First-principles data

At the GW (G0W0 from PBEsol) level, TiBaO2S (Pm) (uniaxial [010] strain of -1.6%) shows a calculated minimum direct band gap of 3.433 eV.
According to PW91, SrSnO2 (P21/m) (+2.25% shear strain between [001] and [010]) has a calculated E_gap of 1.8 eV.